Simulation summary

When CuAs₂O₆ (P-1) (on the lattice of CuV2O6) is calculated with HSE06, the calculated electronic band gap is 2.94 eV. We ran HSE06 on La₃Pt₂N₃P₂ (I4/mmm) (on the lattice of La3Ni2N3P2) and found that its calculated electronic band gap is 0.00 eV. When Co₂Pt₂NiAl (C2/m) (+3% uniaxial strain along [001]) is calculated with MS-B86bl, the calculated electronic band gap is 0.00 eV. We ran HISS on Pd₃PtNi₆ (Pm) (Pm order with 18% unlike pairs) and found that its calculated electronic band gap is 0.00 eV.